DFT results

| formula | system | functional | remark | result |
|---|---|---|---|---|
| initially bare ZrN(100) after substitution of 9.5 N/nm² by O | periodic surface cell, 0.84 nm² in area | r2SCAN+rVV10 | - | mean Bader charge per added oxygen atom bonded to 5 Zr -1.50 e; mean O-Zr bond length for added O bonded to 5 Zr 2.347 Å |
| restructured form of adsorbate-free C54-TiSi2(001) after adsorbing 5.1 Br per nm² | periodic surface cell, 1.57 nm² in area | r2SCAN+rVV10 | a rebuilt layer, which a real surface needn't reach | mean Bader charge per added bromine atom bonded to 1 Ti -0.52 e; mean Br-Ti bond length for added Br bonded to 1 Ti 2.390 Å |
| initially unpassivated, dimerized germanium (100) in the buckled p(2×2) structure, after adsorbing 1.6 sulfur atoms per nm² | periodic surface cell, 1.28 nm² in area | r2SCAN+rVV10 | a rebuilt layer, which a real surface needn't reach | mean Bader charge per added sulfur atom bonded to 3 Ge -0.80 e; mean S-Ge bond length for added S bonded to 3 Ge 2.445 Å |
| initially bare anatase TiO2(001), after replacing 0.8 O per nm² by S | 1.28 nm² cell | r2SCAN+rVV10 | the starting surface has a lower form | mean Bader charge per added sulfur atom bonded to 2 Ti -1.00 e; mean S-Ti bond length for added S bonded to 2 Ti 2.410 Å |
| Cl/Rh(111) with 5.4 Cl atoms nm⁻² adsorbed on the originally clean surface | periodic surface cell, 0.75 nm² in area | r2SCAN+rVV10 | r2SCAN+rVV10's magnetism here may be an artefact | Bader charge averaged over added chlorine atoms that occupy fcc hollow sites and bind 3 Rh each -0.41 e; average d(Cl–Rh) (added Cl at fcc site, bound to 3 Rh) 2.444 Å |
| initially bare tetragonal SrTiO3(001), SrO-ended, after adsorbing 9.9 HCl per nm² | 1.21 nm² cell | r2SCAN+rVV10 | a rebuilt layer, which a real surface needn't reach | Bader charge averaged over added chlorine atoms that each bind 3 Sr and sit over 0.6 Å below one or more of those -0.82 e; mean bond length d_Cl–Sr of an added Cl atom bound to 3 Sr with at least one of them over 0.6 Å higher than itself 3.027 Å |
| initially bare Ru(10-10), after adsorbing 4.4 Cl per nm² | 0.92 nm² cell | r2SCAN+rVV10 | its electronic state is in doubt; r2SCAN+rVV10's magnetism here may be an artefact | mean Bader charge per added chlorine atom bonded to 2 Ru -0.46 e; mean Cl-Ru bond length for added Cl bonded to 2 Ru 2.383 Å |
| InP(110) + 16.3 O/nm² (adsorbed on the bare surface) | periodic surface cell, 1.47 nm² in area | r2SCAN+rVV10 | a rebuilt layer, which a real surface needn't reach | mean QTAIM charge of added O bound to 1 In and 1 P -1.47 e; mean O–P interatomic distance for added O bonded to 1 In and 1 P 1.534 Å; mean O-In bond length for added O bonded to 1 In and 1 P 2.078 Å |